Computed values

ωB97M-V//ωB97X-D3(BJ) predicts that the gas-phase dissociation Ru(dmbd)(CO)3 → Ru(dmbd)(CO)2 + CO (dmbd: 2,3-dimethylbutadiene) (remark: not checked against measurements) has a BDE at 0 K of 1.65 eV.
hybrid DFT (HSE06) gives a stack of Al2O3 on 4H-SiC(0001) (interface 2, the C face, (000-1), of 4H-SiC against Al2O3) (remark: one small model of the interface; this method missed its lab check) a valence band offset (VBM of 4H-SiC less that of amorphous Al2O3) of 2.45 eV and a conduction band offset (CBM of amorphous Al2O3 less that of 4H-SiC) of -0.14 eV.